Computed values

GGA-PBEsol predicts that FePd2Cu [P4/mmm, No. 123] (uniaxial strain ε = +1.5% along [001]) has a net magnetic moment μ of 0.9 μ_B/atom.